Computed values

At the ωB97M-V without VV10//ωB97X-D3(BJ) level, gaseous ZrCpMe (name: (cyclopentadienyl)(methyl)zirconium) shows a molecular dipole moment of 1.79 D.

According to r2SCAN ΔSCF on r2SCAN+rVV10 geometries, an F atom (bonded to Si of the surface; F-surface Si 1.61 Å) of reacted XeF2 (split into Xe (with no bond to the surface) and 2 × F (on Si)) on a-Si₃N₄ with 4.3 NH₂/nm² and 4.3 NH/nm² (coverage 0.86 per nm²) (remark: its lab check passed, but had no case like this; one small patch, and a learned potential made the glass; the surface is metastable, as it has a lower form; other products may be lower) has a binding energy E_b of the fluorine 1s level with respect to the vacuum level of the surface without adsorbates (calibrated to one measured line) of 690.38 eV.

According to HSE06 on r2SCAN+rVV10 geometries, wurtzite AlN with In on 8.33% of the cation sites, with the dopants filling adjacent basal planes in turn (stress-free, Al44In4N48 cell, lowest unconstrained path found for polarization reversal in 48 formula units) has a calculated E_g (at the transition state) of 4.3 eV.

At the r2SCAN-D4//ωB97X-D3(BJ) level, gaseous MoCp2Br⁺ (singlet, cation of: bromobis(cyclopentadienyl)molybdenum) (remark: a ground state's spin is unsure) shows a ΔE_elec(triplet − singlet) of -0.02 eV.